DFT results

Task: estimate the r2SCAN+rVV10 result for monoclinic Y3PTe3 (space group #11).
Answer: formation energy per atom -1.68 eV/atom

Task: estimate the HSE06 result for AgCuCdSiTe4 (space group I-4).
Answer: formation energy per atom -0.30 eV/atom

Task: estimate the r2SCAN result for cubic Cs4Au3 (space group #220).
Answer: formation energy per atom -0.31 eV/atom

When Sb2Se3 (Pnma) is measured, the formation enthalpy is -127.7 kJ/mol (298 K).
Q: What does optB86b-vdW give for rhombohedral antimony(III) selenide (space group #166)?
A: The formation energy per atom is -0.26 eV/atom.